Computed values

Calculations on trigonal LaBiO2Te (P3m1) with r2SCAN+D4 yield a volume of 21.8 A^3/atom.